Q: What does GGA-PBE give for the neutral point defect Y$_\text{Nb}$ in B$_{4}$NbY (Pmmm) (calculated in a cell of 24 atoms)?
A: The density of states N(E) averaged over approximately E$_{F}$ ± 0.4 eV is 0.162 states/eV per atom.

Q: What does GGA-PBE give for the OsSbSe (0 1 0) surface (P2$_{1}$/c) (12.6-Å-thick slab)?
A: The ionisation energy is 4.72 eV.

Task: estimate the PBE+D3(BJ) result for the point defect I$_\text{Se}$ in SSeSn (P2/m) (1-in-8 replacement).
Answer: substitution energy -0.06 eV

Q: What does GGA-PBE give for the point defect Hg$_\text{In}$ (site 2 of 5) in As$_{3}$In$_{5}$Sb$_{2}$ (Cm) (Hg doping level: 6.67%)?
A: The calculated HOMO-LUMO gap is 0.000 eV.

Q: What does r²SCAN give for the thallium lead iodide (1 1 0) surface (Cmcm) (4.4-Å-thick slab)?
A: The average nearest-neighbour interatomic distance is 3.170 Å, the film thickness (nucleus to nucleus) is 3.163 Å and the closest atom–atom distance is 3.099 Å.

Q: What does GGA-PBE give for the GeO$_{4}$Si (0 1 0) surface (Cmmm) (12.3-Å-thick slab)?
A: The calculated band gap is 2.38 eV.

Q: What does LDA give for Cu$_{3}$Pt (P2/m)?
A: The density of states N(E) averaged over approximately E$_{F}$ ± 0.2 eV is 0.352 states/eV per atom.

Q: What does LDA give for the (11-20) surface of PtCuAl3 (P3m1) (8.5 Å film) (remark: doubtful: it includes the strain energy of another functional's geometry)?
A: The surface energy per unit area is 1.59 J/m^2.

Task: estimate the GGA-PBE result for a neutral H interstitial in Li2TaNbO6 (R3) (40-atom cell).
Answer: maximum host-atom displacement Δr$_{max}$ 0.282 Å

Q: What does GGA-PBE give for GeO$_{12}$Si$_{4}$Sn (C2)?
A: The ρ is 3.214 g cm⁻³, the average nearest-neighbour interatomic distance is 1.666 Å, the unit cell dimension a is 14.42 Å, the unit-cell parameter b is 4.979 Å, the c lattice constant is 9.107 Å and the lattice parameter β (conventional cell) is 128.5 deg.

Q: What does GGA-PBE give for HfSiO4 (P21/c)?
A: The closest atom–atom distance is 1.754 Å.

Q: What does GGA-PBE give for CoPtSi$_{2}$ (Pmc2$_{1}$)?
A: The unit cell dimension a is 3.395 Å, the unit-cell parameter b is 5.961 Å and the c lattice constant is 5.324 Å.